DFT results

Q: What does GGA-PBEsol give for Y3ScSi6N8O6 in Cm, no. 8 (remark: doubtful: the cell and its end members may not have kept one structure)?
A: The ΔH_mix relative to Y2Si3N4O3 (P-421m) and Sc2Si3N4O3 (P-421m) is 1.167 meV/atom.

Q: What does GGA-PBEsol give for the (100) surface of SnSi2CGe2 in Imm2 (3.6 Å film)?
A: The ionization potential (IP) is 4.8 eV.

In the lab, NbC (B1, Fm-3m) shows a formation enthalpy of -33.7 kcal/mol (298 K).
Task: estimate the MACE-MPA-0 (machine-learned potential) result for NbC in F-43m, no. 216.
Answer: formation energy per atom 0.0 eV/atom

Task: estimate the AM05 result for the Fe4Ni (100) surface in C2/m, no. 12 (slab thickness = 5.7 Å).
Answer: WF 3.8 eV

Q: What does HSE06@PBE give for the Ga2S2Se (010) surface in Cc, no. 9 (slab thickness = 13.1 Å)?
A: The calculated minimum direct band gap is 2.488 eV.

Q: What does LDA give for the YAlSi (110) surface in Cmcm, no. 63 (slab thickness = 7.5 Å)?
A: The WF is 4.1 eV.

Q: What does GGA-PBE give for the (100) surface of LiAg3Cl4 in C2/m (19.1 Å film)?
A: The ionization potential (IP) is 6.0 eV.

Task: estimate the GGA-PBEsol result for Pb3S2Se in Immm, no. 71.
Answer: bulk modulus B 58 GPa

Q: What does GGA-PBE give for the In3PAsSb (010) surface in Cm, no. 8 (slab thickness = 8.7 Å)?
A: The calculated minimum direct band gap is 0.960 eV.

Task: estimate the GGA-PBE result for GaScAl2O6 in R3 (remark: doubtful: it includes the strain energy of another functional's geometry).
Answer: ΔH_mix relative to GaAl3O6 (R3) and GaSc3O6 (R3) 33.66 meV/atom

Q: What does PET-OMat-S (machine-learned potential) give for the MgFeF4 (100) surface in Cmmm, no. 65 (slab thickness = 10.0 Å)?
A: The surface energy is 0.6 J/m^2.

Task: estimate the r²SCAN result for Ta2WNb3C3N3 in P31m, no. 157.
Answer: formation energy per atom -0.9 eV/atom